- an isolated pair of neutral Tc and Bi atoms, lowest electronic state found, head-on collision, by centre-of-mass energy: scalar-relativistic r2SCAN (remark: not checked against measurements) distance of closest approach r0 at E = 300 eV 1.006 Å, distance of closest approach r0 at E = 1000 eV 0.752 Å, distance of closest approach r0 at E = 3000 eV 0.550 Å
- pair of neutral Na and Ta atoms in vacuum, lowest-lying state found, central collision (b = 0), energy in the centre-of-mass frame: scalar-relativistic LDA (remark: not checked against measurements; lacks spin-orbit coupling, which matters here) distance of closest approach r0 at E = 1 eV 2.047 Å, distance of closest approach r0 at E = 3 eV 1.827 Å, distance of closest approach r0 at E = 10 eV 1.524 Å, distance of closest approach r0 at E = 30 eV 1.263 Å, distance of closest approach r0 at E = 100 eV 0.974 Å
- an isolated pair of neutral La and Hf atoms, lowest electronic state found, head-on collision, by centre-of-mass energy: scalar-relativistic MP2 (remark: not checked against measurements; lacks spin-orbit coupling, which matters here; far from CCSD(T), as second order isn't enough) distance of closest approach r0 at E = 1 eV 1.992 Å, distance of closest approach r0 at E = 3 eV 1.910 Å, distance of closest approach r0 at E = 10 eV 1.741 Å
- pair of neutral Sc and Sn atoms in vacuum, lowest-lying state found, central collision (b = 0), energy in the centre-of-mass frame: scalar-relativistic CCSD(T) (remark: not checked against measurements) distance of closest approach r0 at E = 1000 eV 0.606 Å, distance of closest approach r0 at E = 3000 eV 0.4157 Å
- an isolated pair of neutral Co and Mo atoms, lowest electronic state found, head-on collision, by centre-of-mass energy: scalar-relativistic Hartree-Fock (remark: not checked against measurements) distance of closest approach r0 at E = 10 eV 1.665 Å, distance of closest approach r0 at E = 30 eV 1.291 Å, distance of closest approach r0 at E = 100 eV 1.016 Å, distance of closest approach r0 at E = 300 eV 0.801 Å, distance of closest approach r0 at E = 1000 eV 0.600 Å, distance of closest approach r0 at E = 3000 eV 0.4204 Å
- pair of neutral Ar and Mo atoms in vacuum, lowest-lying state found, central collision (b = 0), energy in the centre-of-mass frame: scalar-relativistic ωB97M-V (remark: not checked against measurements) distance of closest approach r0 at E = 1000 eV 0.557 Å, distance of closest approach r0 at E = 3000 eV 0.3809 Å
- an isolated pair of neutral N and Si atoms, lowest electronic state found, head-on collision, by centre-of-mass energy: scalar-relativistic CCSD(T) (remark: not checked against measurements; the basis may hold a barely bound electron too tightly) distance of closest approach r0 at E = 3000 eV 0.1747 Å
- pair of neutral P and Zr atoms in vacuum, lowest-lying state found, central collision (b = 0), energy in the centre-of-mass frame: scalar-relativistic CCSD(T) (remark: not checked against measurements) distance of closest approach r0 at E = 1 eV 1.730 Å, distance of closest approach r0 at E = 3 eV 1.667 Å, distance of closest approach r0 at E = 10 eV 1.518 Å, distance of closest approach r0 at E = 30 eV 1.301 Å, distance of closest approach r0 at E = 100 eV 1.030 Å, distance of closest approach r0 at E = 300 eV 0.772 Å